optB88-vdW run on NbMoSe2S2 (Pm), superlattice with 2/2 periodicity finished: formation energy = -0.95 eV/atom
DFT (PBEsol) run on ordered WGe0.25Si1.75 (Imm2) finished: density of states within about 0.4 eV of the Fermi level = 0.143 states/eV per atom
EAM (force field) run on Ta-Al-Ag compound TaAlAg2 (Pccm), superlattice with 2/2 periodicity (remark: doubtful: it relaxed to a cell whose proportions differ from the given one's by over 8%) finished: bulk modulus = 98 GPa
HSE06 hybrid DFT run on BaAgAs (P63/mmc) (remark: doubtful: the step to a band edge, which was taken from another method's bands, may not hold here) finished: calculated band gap = 0.73 eV